Computed values

PBEsol on HSE06 geometries gives Pd on Si's site in β-Si3N4 (space group P63/m) (charge -3, spin 1/2, about C1 symmetry, nucleus: N with 3 Si at 1.72 to 1.80 Å, 3.03 Å from the atom with the most spin) a ¹⁴N isotropic hyperfine coupling constant of 5.44 MHz, a ¹⁴N anisotropic hyperfine constant b (A∥ = a + 2b) of 0.49 MHz, a ¹⁴N quadrupole coupling constant e²qQ/h of -2.06 MHz and a site spin magnetisation (Voronoi-cell integration) of 0.011 electrons.
PBEsol on HSE06 geometries gives a substitutional germanium impurity at the aluminum site neighboring a vacancy on the nitrogen sublattice in AlN (charge -1, spin 1/2, about Cs symmetry, nucleus: N with 4 Al at 1.86 to 1.92 Å, 3.57 Å from the atom with the most spin, mean of 2 alike) (remark: this charge is never the stable one) a ¹⁴N isotropic hyperfine coupling constant of 21.8 MHz, a ¹⁴N anisotropic hyperfine constant b (A∥ = a + 2b) of 2.73 MHz, a ¹⁴N quadrupole coupling constant e²qQ/h of 0.24 MHz and a site spin magnetisation (Voronoi-cell integration) of 0.059 electrons.
DD-PBE0 on HSE06 geometries gives antisite nitrogen on the boron sublattice in cubic BN (charge +1, spin 1/2, about C3v symmetry, nucleus: N with 3 B at 1.51 Å, with the most spin) a ¹⁴N isotropic hyperfine coupling constant of 72.6 MHz, a ¹⁴N anisotropic hyperfine constant b (A∥ = a + 2b) of 32.0 MHz, a ¹⁴N quadrupole coupling constant e²qQ/h of 1.23 MHz and a site spin magnetisation (Voronoi-cell integration) of 0.557 electrons.
r²SCAN on HSE06 geometries gives Mn on Ga's site next to interstitial H in wurtzite GaN (space group P63mc) (charge 0, spin 5/2, about C3v symmetry, nucleus: N with 1 H at 1.01 Å and 3 Ga at 1.95 Å, 2.92 Å from the atom with the most spin) (remark: in a test radical the isotropic part was over 25% off the all-electron value) a ¹⁴N isotropic hyperfine coupling constant of 2.96 MHz and a ¹⁴N anisotropic hyperfine constant b (A∥ = a + 2b) of 0.81 MHz.
HSE06 predicts that a substitutional chromium impurity at the silicon site in Si₂N₂O (space group Cmc2₁, orthorhombic) (charge -1, spin 3/2, about C1 symmetry, nucleus: N with 2 Si at 1.67 to 1.68 Å and 1 Cr at 1.91 Å, 1.91 Å from the atom with the most spin) has a ¹⁴N isotropic hyperfine coupling constant of -4.68 MHz, a ¹⁴N anisotropic hyperfine constant b (A∥ = a + 2b) of 0.56 MHz, a ¹⁴N quadrupole coupling constant e²qQ/h of -1.77 MHz, a quadrupolar asymmetry parameter ηQ of 0.20, a site spin magnetisation (Voronoi-cell integration) of 0.026 electrons and a local s-channel spin population (PAW-sphere projection) of -0.005 electrons.